First-principles data

crystal & symmetry & method & bulk modulus B [GPa] \\
\hline
ZnCdMg₂Se₄ & Cm, no. 8 & PET-MAD-S 1.6 (machine-learned potential) & 51 \\
CuRuMoNb & F-43m, no. 216 & PET-OMat-S (machine-learned potential) & 198 \\
BeIn2SiN4 & I-42m & PET-OMat-S (machine-learned potential) & 154 \\
Al₂PdPtLa & P4/nmm, no. 129 & PET-OMat-S (machine-learned potential) & 104 \\
CoFeTiGe & F-43m, no. 216 & DFT-r2SCAN & 207 \\
AlIrNbLi & P-42m, no. 111 & PET-OMat-S (machine-learned potential) & 155 \\
Hf₄BO₃ & Pm-3m, no. 221 & SevenNet-0 (machine-learned potential) & 234 \\
ZrHfSi₂C₄ & P3m1, no. 156 & PET-OMat-S (machine-learned potential) & 159 \\